First-principles data

Task: estimate the HSE06 on r2SCAN+rVV10 geometries result for a bilayer van der Waals heterostructure of MgBr2 on ZrSe2 with parallel AbC BcA stacking (site order bottom to top, uppercase = anion, coherently strained layers) (remark: not checked against measurements).
Answer: theoretical bandgap 1.23 eV

Q: What does hybrid DFT (HSE06) give for the N-Re pair (N_Se–Re_W) in 2H-WSe2 (2H polytype, at the measured lattice, charge 0, Cs symmetry, local vibrational mode: the 3rd highest of 4, mainly a stretch of Re-N)?
A: The harm. freq. is 564 1/cm.

Task: estimate the r2SCAN on r2SCAN+rVV10 geometries result for a surface Mg atom (bonded to 5 O, and to Cl of the adsorbate; 0.1 Å above the adsorbate-free surface's top heavy atom; one of 3 alike) beside intact adsorbed SiHCl3 on bare MgO(100) (coverage 0.71 per nm²) (remark: a bond of the surface opens).
Answer: ground-state partial charge on Mg from Bader analysis 1.68 e, final-state partial charge on Mg from Bader analysis, including the charge of the core hole 2.27 e and difference between the highest and lowest initial-state Mg 2p3/2 shifts of like atoms 0.19 eV

Q: What does PBEsol ΔSCF on HSE06 geometries give for a Ga atom (bonded to 3 N at 1.85 to 1.87 Å; 0.0 Å from the defect's centre; 1.1 Å into the GaN from the interface at the Ga face (0001) of GaN) at a Ga dangling bond (backed by three N) (charge +1; 1.1 Å into the GaN from the interface at the Ga face (0001) of GaN) in a stack of SiO2 on the polar planes of GaN (remark: atoms' shifts narrowly missed their lab check; one small model of the interface)?
A: The Ga 2p CLS vs. the mean BE in the defect-free GaN interior is 1.20 eV, the initial-state component of the Ga 2p binding-energy shift, referenced to the average peak position inside the pristine GaN is 1.19 eV and the Ga 2p CLS, final-state term (zero at the mean line inside defect-free GaN) is 0.01 eV.

Task: estimate the DFT-PBEsol result for Sn diffusion along the (10-11)[1-210] symmetric tilt grain boundary in hcp Ru (remark: the same calculation in r2SCAN missed its lab check).
Answer: relative energy of substitutional Sn, referenced to the most stable Sn state there 0.00 eV and energy of substitutional Sn paired with an Ru-site vacancy, relative to the lowest-energy Sn state there 1.38 eV

Task: estimate the rev-vdW-DF2//r2SCAN+rVV10 result for the ligand transfer F* + HI → I* + HF, which hands I to a top Hf atom (originally bonded to 6 F) on amorphous HfF4 (1.39 nm² cell) (remark: not checked against measurements; one site of one small amorphous model).
Answer: reactant adsorption energy before reaction (negative means binding) -0.35 eV, reaction energy at infinite separation of both reactants and products 0.37 eV, reaction energy before product desorption, relative to the separated reactants 0.06 eV and E_des of the gaseous product 0.30 eV

Q: What does transition-state theory with Eckart tunneling on ωB97M-V//ωB97X-D3(BJ) give for the gas-phase insertion TiBr4 + GeH2 → Ti(GeH2Br)Br3 (remark: this method missed its lab check on rates; overstated, as the saddle lies below the reactants; may be far slower at low pressure)?
A: The log₁₀[k_∞(100 °C)/(cm³ molec⁻¹ s⁻¹)] is -10.2, the log₁₀[k_∞(200 °C)/(cm³ molec⁻¹ s⁻¹)] is -10.8, the log₁₀[k_∞(300 °C)/(cm³ molec⁻¹ s⁻¹)] is -11.2 and the log₁₀[k_∞(400 °C)/(cm³ molec⁻¹ s⁻¹)] is -11.4.

Q: What does DFT (r2SCAN) give for Cl on N's site in a stack of amorphous HfO2 and amorphous SiO2 between TiN(001) electrodes with 1.7 more O per nm² (in the electrode's outer plane at interface 1 (with the amorphous HfO2), at a site bonded to 5 Ti, 8.6×10¹³ per cm²) (remark: one site in one model)?
A: The shortest bond distance from the Cl atom, to a neighboring Ti is 2.380 angstrom and the Bader charge of the Cl atom is -0.79 e.

Q: What does rev-vdW-DF2 give for an ordered monolayer of the phosphonic acid C12H24F3O3P (R-PO(OH)2 → RPO3H* + ½ H2, R = 12,12,12-trifluorododecyl) on bare Au(111) substrate (Γ = 3.92 molecules nm⁻², 2/cell) (remark: without the herringbone reconstruction)?
A: The tail gauche bond count is 0 per cell, the avg. no. of bonds to substrate is 2 per molecule and the mean d(O_mol–Au_surf) is 2.31 angstrom.

Task: estimate the LAK on r2SCAN geometries result for an O atom (bonded to 3 In and 1 Zn; 3.61 Å from the defect) at interstitial H (charge -1; as a hydroxyl; nearest metals Zn at 2.4 Å, In at 2.6 Å, Ga at 2.6 Å, In at 2.7 Å and In at 2.9 Å) in amorphous InGaZnO_x (In/Ga/Zn molar ratio 3/1/1) (remark: such values missed their lab check; a learned potential made the glass; metals trap two of the electrons, and in HSE06 such forms are almost never as stable as charge +1; includes a lasting rearrangement of the glass).
Answer: C_Q(¹⁷O) 1.41 MHz

Q: What does HSE06 on r2SCAN geometries give for a Ga atom (bonded to 4 O; to 5 O without the defect; 3.14 Å from the defect) at interstitial H (charge -1; as H on metal; nearest metals Zn at 1.6 Å, In at 2.0 Å, Zn at 2.7 Å, Zn at 2.8 Å and Zn at 3.1 Å) in amorphous In-Ga-Zn oxide (In:Ga:Zn = 4:2:3) (remark: such values missed their lab check; a learned potential made the glass; usually not the lowest form at this charge; includes a lasting rearrangement of the glass)?
A: The ⁷¹Ga NMR quadrupolar coupling parameter C_Q is 21.5 MHz.

Task: estimate the HSE06 band edges on the r2SCAN+rVV10 line-up result for a metal-ferroelectric-metal stack of (001)-oriented P4mm KNbO3 and Rh(001) electrodes at zero bias (16 cation layers, NbO2 below, KO above, fcc Rh lattice-matched to the film, abrupt interfaces, monodomain, polarization oriented toward the top interface) (remark: this method missed its lab check; sensitive to the k-mesh; a band edge is near the Fermi level in r2SCAN+rVV10, so carriers may spill into the film).
Answer: electron barrier Φ_e at the interface with negative bound polarization charge 0.40 eV, electron injection barrier at the electrode to which the polarization points 0.27 eV, hole barrier height for polarization directed away from the interface 2.51 eV and hole injection barrier at the electrode to which the polarization points 2.64 eV

Q: What does ωB97M-V/SMD//B3LYP-D4 give for aqueous H2SO5 oxidation of Si–H in Si(OSiH3)3-H, a native-oxide-on-silicon cluster model (+3 explicit H2O, [preassociated etchant] = 1 M, stepwise oxidation) (remark: this method missed its lab check)?
A: The gas-phase electronic contribution to the activation free energy at 25 °C is 29.5 kJ mol⁻¹, the implicit solvation term in ΔG‡ (25 °C) is 33.0 kJ mol⁻¹, the vibrational zero-point term in the activation Gibbs energy at T = 25 °C is 3.5 kJ mol⁻¹, the finite-temperature enthalpy correction to the Gibbs free energy barrier (without ZPVE) at 25 °C is -3.8 kJ mol⁻¹ and the activation entropy term −TΔS‡ at 25 °C is 64.6 kJ mol⁻¹.

Task: estimate the hybrid DFT (HSE06) result for a substitutional Mo impurity at the Zr site in baddeleyite (ZrO2) (charge +1, spin 1/2, about C1 symmetry, nucleus: Zr with 7 O at 2.05 to 2.27 Å, 3.43 Å from the atom with the most spin) (remark: hardly checked against measurements for such a metal; the isotropic part lacks core polarization).
Answer: b(⁹¹Zr) (axial hf coupling, A∥ = a + 2b) -1.32 MHz

Q: What does LAK ΔSCF on r2SCAN geometries give for a Ga atom (with a share of the trapped electrons; neighbours O at 1.94, 1.97 and 2.03 Å; nearest metal In at 2.80 Å; 4.64 Å from the defect) at interstitial H (charge -1; as a hydroxyl; nearest metals Zn at 2.4 Å, Zn at 2.5 Å, In at 2.6 Å, Ga at 2.9 Å and Ga at 3.3 Å) in amorphous In-Ga-Zn oxide (In:Ga:Zn = 2:3:1) (remark: not checked against measurements; a learned potential made the glass; metals trap two of the electrons, and in HSE06 such forms are almost never as stable as charge +1; includes a lasting rearrangement of the glass; without the cell's charged background, about 0.2 eV higher per unit of positive charge)?
A: The Ga 2p BE shift vs. mean Ga BE of the defect-free film is 0.13 eV.

Q: What does hybrid DFT (HSE06) give for interstitial P in ceria (CeO2) (space group Fm-3m) (remark: a lower state may be missing; an unsure finite-size correction; this method missed its lab check on levels)?
A: The E_ZPL (hole capture, initial charge +4) is 2.61 eV, the reorganization energy for hole capture by the q = +4 defect is 1.07 eV, the avg. phonon energy (h⁺ capture at q = +4) is 64 meV, the lower-bound Huang-Rhys factor for capture of a hole by the defect with charge +4 is 16.7, the classical hole capture barrier (q = +4) is 0.55 eV and the emission maximum assuming radiative hole capture by a center of charge +4 is 1.54 eV.

Q: What does r2SCAN+rVV10 give for Fe_2 on clean GaN(10-10) (most stable of the structures adsorbed flat)?
A: The minimum intra-cluster Fe-Fe bond length is 2.18 angstrom, the nearest-neighbor distance to a surface N atom is 1.95 angstrom, the net Bader charge of the cluster is 0.68 e, the Hirshfeld-partitioned net spin moment on the supported cluster is 6.4 Bohr magnetons and the adhesion energy relative to the free cluster frozen in its supported geometry (positive = bound) is 4.56 eV.

Q: What does binary-encounter-Bethe (BEB) theory on G0W0 levels//ωB97X-D3(BJ) give for gaseous CoCp(NMe3) (name: (cyclopentadienyl)(trimethylamine)cobalt) (remark: not checked against measurements)?
A: The maximum total electron ionization cross section σ_max is 30.0 Å² and the electron ionization (EI) cross-section peak energy is 78 eV.

Task: estimate the r2SCAN+rVV10 result for MgCp2 adsorbed on hydroxylated rutile SnO2(110), with 4.7 terminal OH and 4.7 bridging OH per nm² (molecularly adsorbed at 0.78 per nm²) (remark: partly dissociated, with a bond stretched by over 18%; the gap nearly closes, so it's sensitive to the cell and method).
Answer: sum of the net atomic Bader charges over the adsorbate 0.78 e, change in vacuum level on adsorption -0.85 eV and absolute value of the Hirshfeld magnetic moment on the adsorbate 0.83 Bohr magnetons

Q: What does r2SCAN+rVV10 give for Nb_3 on clean TaC(100) (most stable of the structures adsorbed flat)?
A: The minimum intra-cluster Nb-Nb bond length is 2.52 angstrom, the nearest-neighbor distance to a surface C atom is 2.05 angstrom, the net Bader charge of the cluster is 1.01 e, the Hirshfeld-partitioned net spin moment on the supported cluster is 1.4 Bohr magnetons and the adhesion energy relative to the free cluster frozen in its supported geometry (positive = bound) is 10.51 eV.

Task: estimate the HISS result for a Si monovacancy near the interface between Si2N2O and Si(001) (on the Si side, 3.5 Å from interface 2, site with 4 Si nearest neighbors, Fermi level at the Si valence band maximum, Si reservoir) (remark: one site in one model; includes a wider rearrangement of the stack; not checked against measurements).
Answer: defect formation energy in charge state -2 5.40 eV

Q: What does DFT (r2SCAN) give for a Zn atom (with a share of the trapped electrons; neighbours O at 1.97, 2.02 and 2.02 Å; nearest metal Zn at 2.32 Å; 2.17 Å from the defect) at an O vacancy holding one H (charge -1; as H on metal; the missing O was bonded to 5 Zn; nearest metals Zn at 2.0 Å, Zn at 2.0 Å, Zn at 2.2 Å, Zn at 2.4 Å and Zn at 2.5 Å) in non-crystalline Ga-Zn oxide of metal composition Ga:Zn = 1:5 (remark: such values missed their lab check; a learned potential made the glass; it may ionize in a larger cell; metals trap two of the electrons, and in HSE06 such forms are almost never as stable as charge +1)?
A: The ⁶⁷Zn quadrupolar coupling constant C_Q is -10.7 MHz and the electric field gradient asymmetry parameter is 0.75.

Task: estimate the r2SCAN+rVV10 result for the reaction Mg(SCH3)* + Cl* → Mg vacancy + MgCl(SCH3)(g) at a top Mg atom (originally bonded to 5 Cl) on (10-14) surface of MgCl2 (in-plane supercell area: 1.56 nm2) (remark: not checked against measurements).
Answer: desorption energy (E_des) of the etch product 3.67 eV

Q: What does TASK on r2SCAN geometries give for the F-43m InSb host with magnesium incorporated at 1.56% of the indium lattice positions (2.3×10²⁰ cm⁻³) (ordered neutral dopants, r2SCAN+rVV10 lattice parameters of the pristine host, spin-orbit coupling neglected) (remark: not checked against measurements)?
A: The number of free holes per dopant atom is 1.